Calculations on the C_N–Mg_Si pair in β-silicon nitride (ground-state configuration in each charge state) with DD-r2SCAN (remark: the supercell may bias an open shell's anisotropy; not checked against measurements) yield a slope of the formation energy with tensile biaxial strain in the (001) plane (charge 0) of -382 meV/%, a slope of the formation energy with tensile strain under uniaxial stress along [100] (charge 0, minimum over orientations) of -158 meV/% and a slope of the formation energy with tensile strain under uniaxial stress along [100] (charge 0, maximum over orientations) of -42 meV/%.
With HSE06, we obtain for the N_O–Si_Hf pair in hafnon (hafnium silicate) (ground-state configuration in each charge state) (remark: the supercell may bias an open shell's anisotropy; not checked against measurements) a slope of the formation energy with tensile biaxial strain in the (001) plane (charge 0) of 404 meV/%, a slope of the formation energy with tensile strain under uniaxial stress along [100] (charge 0, minimum over orientations) of 170 meV/% and a slope of the formation energy with tensile strain under uniaxial stress along [100] (charge 0, maximum over orientations) of 214 meV/%.
With DD-r2SCAN, we obtain for Ta on Sn's site next to a vacancy of Sn in rutile SnO2 in P42/mnm (in its lowest form at each charge) (remark: the supercell may bias an open shell's anisotropy; not checked against measurements) a slope of the formation energy with tensile biaxial strain in the (001) plane (charge -2, Fermi level at the valence band top) of -190 meV/%, a slope of the formation energy with tensile strain under uniaxial stress along [100] (charge -2, Fermi level at the valence band top, minimum over orientations) of -49 meV/% and a slope of the formation energy with tensile strain under uniaxial stress along [100] (charge -2, Fermi level at the valence band top, maximum over orientations) of -27 meV/%.
Calculations on Be on Ga's site next to Hf on Ga's site in β-Ga2O3 in C2/m (in its lowest form at each charge) with r2SCAN (remark: the supercell may bias an open shell's anisotropy; not checked against measurements) yield a slope of the formation energy with tensile biaxial strain in the (001) plane (charge +1, Fermi level at the valence band top) of 4 meV/% and a slope of the formation energy with tensile strain under uniaxial stress along [100] (charge +1, Fermi level at the valence band top) of 3 meV/%.
With HSE06, we obtain for the B_Si–Hf_Si pair in α-quartz silica in P3_221 (ground-state configuration in each charge state) (remark: the supercell may bias an open shell's anisotropy; not checked against measurements) a slope of the formation energy with tensile biaxial strain in the (001) plane (charge 0) of -17 meV/%, a slope of the formation energy with tensile strain under uniaxial stress along [100] (charge 0, minimum over orientations) of -44 meV/% and a slope of the formation energy with tensile strain under uniaxial stress along [100] (charge 0, maximum over orientations) of 48 meV/%.
Calculations on the Lu_Hf–Li_i pair in baddeleyite-type hafnium oxide (ground-state configuration in each charge state) with HSE06 (remark: the supercell may bias an open shell's anisotropy; not checked against measurements) yield a slope of the formation energy with tensile biaxial strain in the (001) plane (charge +1, Fermi level at the valence band top) of -151 meV/% and a slope of the formation energy with tensile strain under uniaxial stress along [100] (charge +1, Fermi level at the valence band top) of -66 meV/%.
Calculations on Sr on Zr's site next to Ta on Zr's site in monoclinic ZrO2 in P21/c (in its lowest form at each charge) with DD-r2SCAN (remark: the supercell may bias an open shell's anisotropy; not checked against measurements) yield a slope of the formation energy with tensile biaxial strain in the (001) plane (charge -2, Fermi level at the valence band top) of -266 meV/% and a slope of the formation energy with tensile strain under uniaxial stress along [100] (charge -2, Fermi level at the valence band top) of -142 meV/%.
With HSE06, we obtain for the F_O–Ti_Hf pair in HZO in Pc (ordered alloy, ground-state structure in each charge state) (remark: the supercell may bias an open shell's anisotropy; not checked against measurements) a slope of the formation energy with tensile biaxial strain in the (001) plane (charge 0) of 32 meV/% and a slope of the formation energy with tensile strain under uniaxial stress along [100] (charge 0) of 10 meV/%.
With r2SCAN, we obtain for Cl on O's site next to Ge on Al's site in α-Al2O3 in R-3c (in its lowest form at each charge) (remark: the supercell may bias an open shell's anisotropy; not checked against measurements) a slope of the formation energy with tensile biaxial strain in the (001) plane (charge -1, Fermi level at the valence band top) of -818 meV/%, a slope of the formation energy with tensile strain under uniaxial stress along [100] (charge -1, Fermi level at the valence band top, minimum over orientations) of -324 meV/% and a slope of the formation energy with tensile strain under uniaxial stress along [100] (charge -1, Fermi level at the valence band top, maximum over orientations) of -251 meV/%.
With r2SCAN, we obtain for the N_O–Zn_In pair in bixbyite indium oxide in Ia-3 (ground-state configuration in each charge state) (remark: the supercell may bias an open shell's anisotropy; not checked against measurements) a slope of the formation energy with tensile biaxial strain in the (001) plane (charge +2, Fermi level at the valence band top, minimum over orientations) of -86 meV/%, a slope of the formation energy with tensile biaxial strain in the (001) plane (charge +2, Fermi level at the valence band top, maximum over orientations) of 18 meV/%, a slope of the formation energy with tensile strain under uniaxial stress along [110] (charge +2, Fermi level at the valence band top, minimum over orientations) of -44 meV/% and a slope of the formation energy with tensile strain under uniaxial stress along [110] (charge +2, Fermi level at the valence band top, maximum over orientations) of 35 meV/%.
Calculations on N on O's site next to O on N's site in Si2N2O in Cmc21 (in its lowest form at each charge) with r2SCAN (remark: the supercell may bias an open shell's anisotropy; not checked against measurements) yield a slope of the formation energy with tensile biaxial strain in the (001) plane (charge +1, Fermi level at the valence band top) of 1 meV/% and a slope of the formation energy with tensile strain under uniaxial stress along [100] (charge +1, Fermi level at the valence band top) of -8 meV/%.
With DD-r2SCAN, we obtain for Mg_Ge in alpha-quartz germanium dioxide in P3_121 (ground-state configuration in each charge state) (remark: the supercell may bias an open shell's anisotropy; not checked against measurements) a slope of the formation energy with tensile biaxial strain in the (001) plane (charge -1, Fermi level at the valence band top) of -45 meV/%, a slope of the formation energy with tensile strain under uniaxial stress along [100] (charge -1, Fermi level at the valence band top, minimum over orientations) of -32 meV/% and a slope of the formation energy with tensile strain under uniaxial stress along [100] (charge -1, Fermi level at the valence band top, maximum over orientations) of 12 meV/%.
Calculations on Ti_Y in cubic yttrium oxide (ground-state configuration in each charge state) with HSE06 (remark: the supercell may bias an open shell's anisotropy; not checked against measurements) yield a slope of the formation energy with tensile biaxial strain in the (001) plane (charge 0) of 100 meV/%, a slope of the formation energy with tensile strain under uniaxial stress along [110] (charge 0, minimum over orientations) of 35 meV/% and a slope of the formation energy with tensile strain under uniaxial stress along [110] (charge 0, maximum over orientations) of 45 meV/%.
With DD-r2SCAN, we obtain for the F_O–Zr_Sc pair in C-type scandium oxide (ground-state configuration in each charge state) (remark: the supercell may bias an open shell's anisotropy; not checked against measurements) a slope of the formation energy with tensile biaxial strain in the (001) plane (charge +1, Fermi level at the valence band top, minimum over orientations) of -72 meV/%, a slope of the formation energy with tensile biaxial strain in the (001) plane (charge +1, Fermi level at the valence band top, maximum over orientations) of -60 meV/%, a slope of the formation energy with tensile strain under uniaxial stress along [110] (charge +1, Fermi level at the valence band top, minimum over orientations) of -40 meV/% and a slope of the formation energy with tensile strain under uniaxial stress along [110] (charge +1, Fermi level at the valence band top, maximum over orientations) of -13 meV/%.
With DD-r2SCAN, we obtain for the F_O–Ti_Mg pair in magnesium oxide in Fm-3m (ground-state configuration in each charge state) (remark: the supercell may bias an open shell's anisotropy; a doubtful electronic state; not checked against measurements) a slope of the formation energy with tensile biaxial strain in the (001) plane (charge 0, minimum over orientations) of -144 meV/%, a slope of the formation energy with tensile biaxial strain in the (001) plane (charge 0, maximum over orientations) of -96 meV/%, a slope of the formation energy with tensile strain under uniaxial stress along [110] (charge 0, minimum over orientations) of -67 meV/% and a slope of the formation energy with tensile strain under uniaxial stress along [110] (charge 0, maximum over orientations) of -45 meV/%.
Calculations on the Hf_Al–Sr_La pair in rhombohedral lanthanum aluminate (ground-state configuration in each charge state) with DD-r2SCAN (remark: rough, as the host's stress is far from linear; the supercell may bias an open shell's anisotropy; not checked against measurements) yield a slope of the formation energy with tensile biaxial strain in the (001) plane (charge +1, Fermi level at the valence band top) of -341 meV/%, a slope of the formation energy with tensile strain under uniaxial stress along [100] (charge +1, Fermi level at the valence band top, minimum over orientations) of -140 meV/% and a slope of the formation energy with tensile strain under uniaxial stress along [100] (charge +1, Fermi level at the valence band top, maximum over orientations) of -48 meV/%.
With r2SCAN, we obtain for Zn on Cu's site next to a vacancy of O in Cu2O in Pn-3m (in its lowest form at each charge) (remark: the supercell may bias an open shell's anisotropy; not checked against measurements) a slope of the formation energy with tensile biaxial strain in the (001) plane (charge 0, minimum over orientations) of 30 meV/%, a slope of the formation energy with tensile biaxial strain in the (001) plane (charge 0, maximum over orientations) of 32 meV/%, a slope of the formation energy with tensile strain under uniaxial stress along [110] (charge 0, minimum over orientations) of 4 meV/% and a slope of the formation energy with tensile strain under uniaxial stress along [110] (charge 0, maximum over orientations) of 10 meV/%.